Computed values

DFT (r2SCAN) predicts that NdAuGe [P63mc] has a permittivity at 633 nm (ε1) of -7.0 and a permittivity at 633 nm (ε2) of 23. DFT (r2SCAN) predicts that SrAg6Zn6 [Immm] has a permittivity at 633 nm (ε1) of -19 and a permittivity at 633 nm (ε2) of 13. DFT (r2SCAN) predicts that Cu4Au2Al [Cmmm] has a permittivity at 633 nm (ε1) of -15 and a permittivity at 633 nm (ε2) of 12. r2SCAN+rVV10 gives RhTe2S6 [C2/m] a permittivity at 633 nm (ε1) of 15 and a permittivity at 633 nm (ε2) of 5.1.